DFT results

GaPSc$_{2}$ [Cmcm, no. 63] by the RPA on formation and cohesion (on r²SCAN's orbitals) => energy of formation from the elements within the RPA -1.11 eV/atom, RPA atomization energy per atom 4.60 eV/atom
Au$_{2}$O$_{6}$Ru [P2$_{1}$/m, no. 11] by r2SCAN meta-GGA => net magnetization 0.0 μ_B/atom
AgSn2As3 [Cc] by r²SCAN+rVV10 => ΔE$_{f}$ 0.0 eV/atom
BaSbTe$_{4}$Zn [P2/c, no. 13] by r2SCAN meta-GGA => average volume per atom 38 Å3/atom